compound	symmetry	system	method	remark	result
Cu(CH3N(CH3)CH2C(CH3)O) adsorbed on Al-terminated θ-CuAl2(001)	-	-	r²SCAN+rVV10//rev-vdW-DF2	the same calculation in rev-vdW-DF2 missed its lab check	energy of formation from Cu(s), CH4(g), H2O(g), NH3(g) and H2(g) 3.72 eV
the reaction Ir(CH2CHCH2)3(g) + 51/4 O2(g) → Ir(s) + 9 CO2(g) + 15/2 H2O(g)	-	-	ωB97M-V with measured sublimation enthalpies	this method missed its lab check	reaction enthalpy at 298 K -56.81 eV
Al(C2H5)2(C5H7O2) at the Al/Ni-terminated NiAl (110) surface	-	acac: acetylacetonate	rev-vdW-DF2	this method missed its lab check	E_ads (negative if bound) -1.07 eV; formation energy taking Al(s), CH4(g), H2O(g) and H2(g) as the reference states 5.17 eV
wet chemical oxidation of the Si-Si bond of SiH2(SiH3)-SiH3 (Si cluster model) with aqueous Cl2	-	3 further explicit waters, etchant at 1 mol/L, one-step oxidation	ωB97M-V/C-PCM//B3LYP-D4	this method missed its lab check	free energy of the pre-reaction complex with respect to the isolated reactants at 25 °C 33.1 kJ/mol; Gibbs energy of the transition state relative to the separated reactants (Si-O forms, Si-Cl forms, Si-Si breaks, Cl-Cl breaks and 2 H transfers, 25 °C) 106.2 kJ/mol; product-complex free energy at 25 °C, referenced to the free reactants -344.6 kJ/mol
a rearranged form of bare β-Si3N4(0001), after replacing 2.7 N per nm² by 3 Cl each	-	1.50 nm² cell	r²SCAN+rVV10	a rebuilt layer, which a real surface needn't reach	Q_Bader (mean) of added Cl bound to 1 Si -0.77 e; average Cl–Si bond length of added Cl bonded to 1 Si 2.025 Å
nitrogen incorporated in place of oxygen in a low-density amorphous InGaZnO4 network (mass density 5.53 g/cm³)	-	at an O site originally bonded to Zn at 2.07 Å, In at 2.09 Å, In at 2.15 Å, Zn at 2.17 Å	DFT (r2SCAN)	a learned potential made the glass; not checked against measurements, and a related check on crystals missed; a single hole may be bound too weakly; one site in one model	(1+/0) thermodynamic transition level below the conduction band edge 1.13 eV; (0/1−) thermodynamic transition level below the conduction band edge 0.16 eV; (1+/0) thermodynamic transition level above the valence band edge 0.11 eV; (0/1−) thermodynamic transition level above the valence band edge 1.08 eV
aluminium antimonide	-	Ru(Al) defect	r²SCAN+rVV10	-	Bader charge of the Ru atom in charge state +1 -0.20 e; Bader charge of the Ru atom in charge state 0 -0.21 e
4H-carborundum	P6_3mc	Cu(Si) defect, on the hexagonal site of Si, net spin 3 μB at charge 0 and 2 μB at charge -1	DD-r²SCAN	such barriers missed their lab check, and real ones can be far lower	classical hole trapping barrier from configuration-coordinate potential energy curves, defect charge -1 before capture 1.35 eV; hole capture barrier from Marcus theory (initial charge state -1) 1.14 eV
Si(110), with one H on each top Si atom	-	C atom (in C5H9O2; bonded to H and 2 C) of reacted acetylacetone (enol) (turned into C5H9O2 (with H from the slab, on Si)), coverage 0.80 per nm²	HSE06 ΔSCF on r²SCAN+rVV10 geometries	other products may be lower	binding energy Eb of the carbon 1s level with respect to the vacuum level of the surface without adsorbates (calibrated to one measured line) 288.73 eV
a-SiO2 slab with 4.1 surface OH per nm²	-	reaction OH* + MeSO3H → O3SMe* + H2O (MeSO3H = methanesulfonic acid), 1.45 nm² cell	rev-vdW-DF2//r²SCAN+rVV10	not checked against measurements; one patch of a glass that a learned potential made; the slab has a lower form	adsorbed-product state energy with respect to the isolated reactants -0.70 eV; energy of the separated products relative to the separated reactants -0.35 eV; desorption energy E_des of the gas-phase product 0.35 eV
gaseous Ir(O)H	-	name: hydridooxoiridium	binary-encounter-Bethe (BEB) theory on Hartree-Fock orbitals with an ωB97M-V threshold	not checked against measurements; Hartree-Fock's electronic state may differ from DFT's	total cross section for ionization by electron impact at 10 eV 0.0377 Å²; total cross section for ionization by electron impact at 12 eV 0.321 Å²; total cross section for ionization by electron impact at 15 eV 1.20 Å²; total cross section for ionization by electron impact at 20 eV 2.82 Å²; total cross section for ionization by electron impact at 30 eV 5.07 Å²; total cross section for ionization by electron impact at 50 eV 6.87 Å²
crystalline silicon (Fd-3m) doped to 1.5×10²¹ cm⁻³ with substitutional arsenic (3.12 atomic percent)	-	periodic array of neutral dopants, at the undoped r2SCAN lattice, no spin-orbit coupling	DFT (r2SCAN)	not checked against measurements	Fermi energy referenced to the CBM (RBA, dopant-free host, same electron density) 0.349 eV; rigid-band density of states at the Fermi level of the undoped host at the same electron concentration 7.8e+21 per eV per cm³